{"formula": "PSe4Y", "sg": "P-1, #2", "xc": "HSE06+D3(BJ)", "calculated band gap [eV]": 2.00}
{"formula": "KLaO6Ta2", "sg": "Fm-3m, #225", "case": "Ca_K defect, on 1 of 4 sublattice sites", "xc": "DFT (PBEsol)", "substitution energy [eV]": -0.08}
{"formula": "Al2Au2Zr(100)", "sg": "P4/nmm, #129", "case": "8.1 Å slab", "xc": "HISS", "remark": "doubtful: it includes the strain energy of another functional's geometry", "surface energy [J/m²]": 1.59}
{"formula": "TiCu4", "sg": "Pnma", "case": "(100) surface, 4.5 Å film", "xc": "HISS", "calculated band gap [eV]": 0.00}